DFT results

crystal & method & remark & result \\
\hline
W single atom on free-standing 1L 1H-MoS₂ with an opposite-face S divacancy at minimum separation, at 2% biaxial tensile strain & HSE06+rVV10 on r2SCAN+rVV10 geometries & not checked against measurements & activation energy for penetration of the sheet from the site where it lands 2.03 eV \\
single Bi atom on freestanding pristine graphene & r2SCAN+rVV10 & not checked against measurements & activation energy for penetration of the sheet from the site where it lands 13.95 eV \\
single Li atom on freestanding 1H-phase WSe₂ monolayer with two Se vacancies on opposite faces at nearest sites & HSE06+rVV10 on r2SCAN+rVV10 geometries & not checked against measurements; the path crosses beside the opening & activation energy for penetration of the sheet from the site where it lands 3.52 eV \\
one Zn atom on free-standing graphene with a single C vacancy & r2SCAN+rVV10 & not checked against measurements & activation energy for penetration of the sheet from the site where it lands 1.63 eV \\
one Ti atom on free-standing monolayer 1H-WSe2 with two neighbouring Se vacancies in the upper face & r2SCAN+rVV10 & not checked against measurements; the top is a crossing of two electronic states & Eb(top→bottom) through the sheet, referenced to the landing site 3.59 eV; crossing barrier from the lower face to the upper face, with the landed adatom as initial state 0.66 eV \\
one W atom on free-standing monolayer 1H-WSe2 with a vacancy of one W and all its six Se neighbours & r2SCAN+rVV10 & not checked against measurements; the empty opening is metastable; leaving the opening costs more & activation energy for penetration of the sheet from the site where it lands 0.90 eV \\
single Mn atom on freestanding 1H-MoSe₂ monolayer with one Se vacancy in the top Se layer & r2SCAN+rVV10 & not checked against measurements; assumes that the spin changes freely & Eb(top→bottom) through the sheet, referenced to the landing site 3.31 eV; crossing barrier from the lower face to the upper face, with the landed adatom as initial state 1.31 eV \\
one Ta atom on free-standing monolayer 1T-PtSe2 with two Se vacancies, one in each face and as close as they can be & r2SCAN+rVV10 & not checked against measurements; a trap on the path costs more to leave & activation energy for penetration of the sheet from the site where it lands 0.86 eV \\
single Na adatom on free-standing pristine monolayer 1H-MoS₂ under 2% biaxial tensile strain & RPBE on r2SCAN+rVV10 geometries & not checked against measurements & activation energy for penetration of the sheet from the site where it lands 6.93 eV \\
single Mo atom on freestanding 1H-phase NbS₂ monolayer with two S vacancies on opposite faces at nearest sites & rev-vdW-DF2 & not checked against measurements & activation energy for penetration of the sheet from the site where it lands 2.01 eV \\
Pt adatom on free-standing 1L 1H-MoS₂ with one top-face S atom exchanged for O & HSE06+rVV10 on r2SCAN+rVV10 geometries & not checked against measurements & Eb(top→bottom) through the sheet, referenced to the landing site 4.21 eV; crossing barrier from the lower face to the upper face, with the landed adatom as initial state 4.43 eV \\
one Ru atom on free-standing monolayer 1H-MoTe2 with one Mo vacancy & r2SCAN+rVV10 & not checked against measurements; the atom falls into the opening, which then holds it; a hop in from further out wasn't calculated; leaving the opening costs more & activation energy for penetration of the sheet from the site where it lands 0.00 eV \\
one Ru atom on free-standing graphene with a six-atom hole (one ring) whose 6 rim atoms each carry one H & HSE06+rVV10 on r2SCAN+rVV10 geometries & not checked against measurements; a lower path may be missing; an electronic state is unsure; a trap on the path costs more to leave & activation energy for penetration of the sheet from the site where it lands 1.07 eV \\
one Ta atom on free-standing monolayer 1H-MoS2 with O in place of both S atoms of one column & r2SCAN+rVV10 & not checked against measurements & activation energy for penetration of the sheet from the site where it lands 1.79 eV \\
one Rh atom on free-standing monolayer h-BN with a four-atom hole (one N and its three neighbours) whose 6 rim atoms are replaced by O & r2SCAN+rVV10 & not checked against measurements & activation energy for penetration of the sheet from the site where it lands 0.29 eV \\
Zn on free-standing 1L h-BN with a V_B whose 3 under-coordinated rim atoms are replaced by O & RPBE on r2SCAN+rVV10 geometries & not checked against measurements & activation energy for penetration of the sheet from the site where it lands 5.39 eV \\